First-principles data

We ran rev-vdW-DF2 on an ordered monolayer of the phosphonic acid C4H11O3P (R-PO(OH)2 → RPO3* + H2, R = butyl) on bare Pt(111) surface (3.75 molecules per nm², 1 per cell) and found that its number of gauche defects in the chains is 0 per cell, its average number of molecule–surface bonds is 3 per molecule and its mean bond length between adsorbate O and surface Pt is 2.08 angstrom. When an ordered monolayer of the carboxylic acid C13H26O2 (R-COOH → RCOO* + ½ H2, R = dodecyl) on bare Ni(111) surface (4.81 molecules per nm², 1 per cell) is calculated with rev-vdW-DF2, the number of gauche defects in the chains is 0 per cell, the average number of molecule–surface bonds is 2 per molecule and the mean bond length between adsorbate O and surface Ni is 1.94 angstrom.